Task: estimate the r2SCAN with semicore states result for an O atom (bonded to 1 In, 1 Ga and 1 Zn at 1.84 to 2.15 Å) in amorphous indium gallium zinc oxide with an atomic ratio of In:Ga:Zn = 5:1:6 (defect-free quenched configuration #6) (remark: such values missed their lab check; a learned potential made the glass).
Answer: ¹⁷O quadrupolar coupling constant C_Q 3.05 MHz

Q: What does r2SCAN molecular dynamics give for a PKA on the S sublattice of WS₂ (tungsten sulfide) (2H, bonded to 3 W, 150-atom periodic cell, 0 K, lattice optimised with r2SCAN+rVV10, four-index PKA direction [-0.18 -0.82 1 0.12], 50° from the closest bond, path 0.8 Å from the W atom lying 3.9 Å ahead, E_R = 11.9 eV (single run))?
A: The ΔE_pot at 3.98 fs (relative to the pristine crystal) is 0.77 eV, the ΔE_pot at 5.36 fs (relative to the pristine crystal) is 1.38 eV, the ΔE_pot at 8.24 fs (relative to the pristine crystal) is 3.02 eV, the ΔE_pot at 13.16 fs (relative to the pristine crystal) is 5.73 eV, the ΔE_pot at 19.18 fs (relative to the pristine crystal) is 7.21 eV and the ΔE_pot at 26.4 fs (relative to the pristine crystal) is 7.84 eV.

Q: What does r2SCAN+rVV10 give for the band of the antisymmetric Ru-N stretch of NH2 bonded to two Ru (2 modes per cell) at the reacting site after the step N2H4 → NH2* + NH2* (N2H4 dissociates at its N-N bond) on clean Ru(0001) surface (1.0 nm² surface cell) (remark: such values missed their lab check in r2SCAN+rVV10; the product may have lower forms)?
A: The intensity-weighted mean harmonic frequency is 334 cm⁻¹ and the harmonic freq. (deuterated, H → D) is 312 cm⁻¹.

Q: What does ωB97M-V/C-PCM//B3LYP-D4 give for the aqueous cleavage of the Si-C bond of SiF3-CH2SiH3 (a cluster model of SiC or SiCO) by HF with H3O⁺ (3 additional explicit water molecules, 1 M preassociated etchant, associative pathway) (remark: this method missed its lab check)?
A: The ΔG of the reactant complex vs. separated reactants (25 °C) is 47.0 kJ mol⁻¹, the free energy of TS1 (Si–F formation with H transfer) relative to the isolated reactants at 25 °C is 64.7 kJ mol⁻¹, the G_rel of the intermediate (adduct, 25 °C, separated reactants as reference) is 57.7 kJ mol⁻¹, the free energy of the second transition state (Si–C bond breaking and hydrogen transfer) relative to the isolated reactants at 25 °C is 165.9 kJ mol⁻¹ and the relative free energy of the product complex (PC) at 25 °C, with the sum of the isolated reactants set to zero is -15.2 kJ mol⁻¹.

Task: estimate the transition-state theory on rev-vdW-DF2//r2SCAN+rVV10 result for the reaction SnH4(g) → SnH3* + H* (dissociative adsorption; SnH3 goes to the Ge rest atom and H to the Ge adatom) at an adatom and the nearest rest atom (bare Ge and bare Ge) on clean Ge(111)-2x2, adatom model (1.66 nm² supercell) (remark: r2SCAN+rVV10 missed its lab check on barriers; a barrierless path may exist; a lower path may exist).
Answer: common logarithm of the barrier-crossing frequency per free site, in s⁻¹, from the gas at 1 Torr and 300 °C -0.5, common logarithm of the barrier-crossing frequency per free site, in s⁻¹, from the gas at 1 Torr and 400 °C -0.1, common logarithm of the barrier-crossing frequency per free site, in s⁻¹, from the gas at 1 Torr and 500 °C 0.3, log10 of the rate constant in s⁻¹ from the adsorbed state at 300 °C 6.6, log10 of the rate constant in s⁻¹ from the adsorbed state at 400 °C 7.3 and log10 of the rate constant in s⁻¹ from the adsorbed state at 500 °C 7.7

Task: estimate the r2SCAN on HSE06 geometries result for a pair made of a boron atom occupying a gallium lattice site and an aluminum atom occupying a gallium lattice site in wurtzite GaN (P6₃mc) (charge +1, spin 1/2, about Cs symmetry, nucleus: N with 1 Al at 1.89 Å and 2 Ga at 1.94 Å, with the most spin) (remark: in a test radical the isotropic part was over 25% off the all-electron value).
Answer: isotropic ¹⁴N hfcc 51.5 MHz and ¹⁴N dipolar HFCC A_dip (A∥ = A_iso + 2A_dip) 35.8 MHz

Q: What does DFT-LDA give for monoclinic (P21/c) ZrO2 with Nd on 6.25% of the cation sites and compensating vacancies on 1.56% of the O sites (clamped to the polar phase's (001) plane at 0% biaxial strain, in its own lowest orientation, one quasi-random Zr30Nd2O63 cell) (remark: not checked against measurements)?
A: The smallest pseudocubic lattice constant is 5.039 Å, the pseudocubic lattice parameter b_pc, with a_pc ≤ b_pc ≤ c_pc is 5.234 Å and the longest edge of the pseudocubic cell is 5.250 Å.

Q: What does ωB97X-D3(BJ) give for the gas-phase silylation NiCl2 + Si2Cl6 → Ni(SiCl3)Cl + SiCl4?
A: The length of the reacting Ni–Cl bond in the first reactant is 2.07 Å, the Mayer bond index for the Ni-Cl bond that reacts in the first reactant is 1.15, the Hirshfeld atomic charge on nickel in reactant 1 is 0.41 e, the interatomic distance of the second reactant's Si–Si bond involved in the reaction is 2.31 Å, the Mayer bond order (MBO) of the second reactant's reacting Si–Si bond is 0.90 and the Hirshfeld charge of the reacting Si atom in the second reactant is 0.24 e.

Task: estimate the r2SCAN on HSE06 geometries result for a pair made of a scandium atom occupying a hafnium lattice site and an aluminum atom occupying a hafnium lattice site in monoclinic HfO₂ (charge -1, spin 1/2, about C1 symmetry, nucleus: Hf with 7 O at 2.07 to 2.22 Å, 3.14 Å from the atom with the most spin) (remark: this charge is never the stable one).
Answer: integrated spin magnetization in the atom's Voronoi volume -0.004 electrons

Task: estimate the DD-PBE0 on HSE06 geometries result for In on P's site in zinc-blende InP (F-43m) (charge -1, spin 1/2, about Cs symmetry, nucleus: In with 3 P at 2.54 to 2.56 Å and 1 In at 2.79 Å, 2.79 Å from the atom with the most spin).
Answer: integrated spin magnetization in the atom's Voronoi volume 0.217 electrons

Task: estimate the r2SCAN-D4//ωB97X-D3(BJ) result for the gas-phase reaction Al(CH3CH(CH3)O)(CH3)2 + Si(OH)3(Si(OH)3) → Al(CH3CH(CH3)O)(Si(OH)3)(CH3) + Si(OH)3(CH3) (second reactant: a molecular model of an oxygen vacancy, which is an Si-Si bond; surface modeled: silica) (remark: not checked against measurements; another of the model's groups binds in the highest saddle, which may lie too low; a lower saddle may exist).
Answer: TS enthalpy at 298 K relative to separated reactants (singlet pathway, step 2 of 2) -33.1 kJ mol⁻¹

Task: estimate the r2SCAN ΔSCF on HSE06 geometries result for an O atom (bonded to 3 Si at 1.75 to 1.81 Å; 2.5 Å from the defect's centre; 0.4 Å into the Si from the interface) at interstitial H (charge +1; 0.1 Å into the amorphous SiO2 from the interface) in a stack of SiO₂/Si(110) (remark: atoms' shifts narrowly missed their lab check; one small model of the interface; includes this model's interface dipole).
Answer: O 1s core-electron binding energy shift (ΔCEBE), zeroed at the interior average of the amorphous SiO₂ film without the defect 1.11 eV

Task: estimate the r2SCAN ΔSCF on r2SCAN+rVV10 geometries result for a Si atom (in Cl3Si; bonded to 3 Cl, and to O of the surface) of the adsorbed product of the step Si2Cl6 → SiCl3* + SiCl3* (SiCl3 = trichlorosilyl) on clean wurtzite ZnO(101̄0) (at a coverage of 0.75/nm²) (remark: not checked against measurements; the product may have lower forms).
Answer: Si 2p3/2 core-level shift (CLS) from the line of Si with bonds to 3 Cl and to Si in gas-phase Si₂Cl₆ -0.51 eV, Si 2p3/2 chemical shift in the initial-state approximation, referenced to silicon bonded to 3 Cl and one Si in the free Si₂Cl₆ molecule 0.25 eV and final-state contribution to the Si 2p3/2 core-level shift relative to Si bonded to 3 Cl and Si in gas-phase Si₂Cl₆ -0.76 eV

Task: estimate the DFT (PBEsol) result for an arsenic atom occupying an aluminum lattice site in 2H-AlN (q = -1, spin S = 1/2) (remark: from a small supercell, whose images affect the defect strongly).
Answer: on-site IFC of As (softest axis) 8.8 eV/Å², As self-force constant in the principal direction of intermediate stiffness 13.0 eV/Å² and on-site spring constant k_max of arsenic in the direction of greatest stiffness 13.6 eV/Å²

Task: estimate the rev-vdW-DF2 result for the SiClCH₃–NiSi(010) adsorption system (nickel/silicon surface termination, Miller indices in the b < a < c setting) (remark: this method missed its lab check).
Answer: ΔE_form (ref. CH₄(g), SiH₄(g), HCl(g), H₂(g)) -1.82 eV

Q: What does ωB97X-D3(BJ) give for the activated complex in the gas-phase protolytic reaction between SiHBr₃ and H₂ that yields SiH₂Br₂ and HBr (singlet pathway)?
A: The modulus of the imaginary frequency ω‡ is 825 cm⁻¹, the length of the additional Si-H bond between the two reactants is 1.79 Å, the MBO(Si–H) for the additional bond between reactants 1 and 2 is 0.23 and the sum of Hirshfeld atomic charges Σq over the fragment from reactant 1 is -0.11 e.

Q: What does r2SCAN molecular dynamics give for one impact of a neutral 50 eV Ar atom on bare W(110) (incident at 55° from the normal, on a line that passes 1.28 Å from W at the top and 1.59 Å from W at the top, slab at 0 K, depths below the host's highest atom, negative above it) (remark: one trajectory, not a mean)?
A: The lattice kinetic energy of the slab at time 102.4 fs is 1.77 eV and the lattice kinetic energy of the slab at time 144.1 fs is 1.55 eV.

Task: estimate the hybrid DFT (HSE06) result for Se on Si's site next to Zn on Si's site in diamond cubic Si (Fd-3m) (charge +1, spin 1/2, about Cs symmetry, nucleus: Zn with 3 Si at 2.33 to 2.40 Å and 1 Se at 2.62 Å, part of the defect, 2.4 Å from the atom with the most spin) (remark: probably depends on the cell's size; the sign means little, as η is near 1).
Answer: ⁶⁷Zn quadrupolar coupling constant C_Q -38.7 MHz and asymmetry of the EFG tensor 0.92

Q: What does r2SCAN+rVV10 give for polar orthorhombic (Pca21) ZrO₂ with Sr on 6.25% of the cation sites and compensating vacancies on 3.12% of the O sites (film orientation (001), biaxial strain 0%, one Zr₃₀Sr₂O₆₂ SQS, switching path: uniform, via Pbcm, oxygen through the cation planes) (remark: not checked against measurements)?
A: The polarization reversal barrier is 120.5 meV per formula unit, the E_reversed − E_initial (dopants fixed in place) is 0.1 meV per formula unit and the c-axis spontaneous polarization, half the polarization change on switching is 62.2 μC/cm².

Task: estimate the hybrid DFT (HSE06) result for an O vacancy near the interface of SiO2 on Si3N4 (model 2) (1.3 Å into the amorphous SiO2 from interface 1, at a site bonded to 2 Si) (remark: one site in one model).
Answer: total spin magnetisation in charge state 0 0.00 Bohr magnetons and d_min(Si–Si) across the vacancy, q = 0 2.58 Å

Q: What does rev-vdW-DF2 give for the band of the symmetric Si-C stretch of CH3 bonded to Si (mixed with the symmetric Si-O stretch of O bonded to two Si; motion of the slab's own bonds; one mode per cell) at the reacting site after the step O-H* + SiMe3(OEt) → O-SiMe3* + EtOH on amorphous SiO₂ slab bearing 4.1 OH per square nanometer of surface (1.5 nm² surface cell) (remark: one small patch, and a learned potential made the glass; the product may have lower forms)?
A: The ⟨d⟩ of the stretching bonds is 1.867 Å.

Q: What does PBEsol on HSE06 geometries give for a pair made of an oxygen vacancy and a scandium atom occupying a hafnium lattice site in ordered Hf₀.₅Zr₀.₅O₂ (Pc) (polar orthorhombic phase, Hf and Zr in alternate (001) planes, charge 0, spin 1/2, on the O site with 2 Hf and 1 Zr at a mean 2.11 Å, about C1 symmetry, nucleus: O with 2 Hf at 2.09 to 2.34 Å and 2 Zr at 2.18 to 2.22 Å, 2.22 Å from the atom with the most spin)?
A: The isotropic hyperfine parameter a for ¹⁷O is -9.42 MHz, the ¹⁷O dipolar hyperfine coupling T (A∥ = a_iso + 2T) is -3.56 MHz and the integrated spin magnetization in the atom's Voronoi volume is 0.061 electrons.

Q: What does RPBE//rev-vdW-DF2 give for the reaction Al(hfac)(CH3)2* → Al(hfac)(CH3)* + CH3* on Rh(100) (hfac: hexafluoroacetylacetonate) (remark: the reactant is unbound in this method, so this means little)?
A: The barrier height from the adsorbed reactant to the transition state is 0.05 eV.

Q: What does RPBE ΔSCF on r2SCAN+rVV10 geometries give for a C atom (bonded to H and 2 N; C-N 1.32 to 1.34 Å) of intact adsorbed 1,2,4-triazole on clean Co(0001) surface (at a coverage of 1.19/nm²) (remark: not checked against measurements; a charge-transfer final state, so the main line may lie higher)?
A: The core-level C 1s binding-energy shift (relative to C bonded to H and 2 N in gaseous triazole, 1.32 and 1.34 Å from its heavy neighbours, after adding the adsorbate-free surface's work function) is -1.58 eV.